amorphous Al2O3 with 7.2 OH per nm², C atom (bonded to 2 H and 2 C; one of 2 alike) of intact adsorbed BuOH, coverage 0.90 per nm² by r²SCAN ΔSCF on r²SCAN+rVV10 geometries (remark: one small patch, and a learned potential made the glass; the surface is metastable, as it has a lower form) => core-level C 1s binding energy (from the vacuum level of the adsorbate-free surface, calibrated to one measured line) 290.37 eV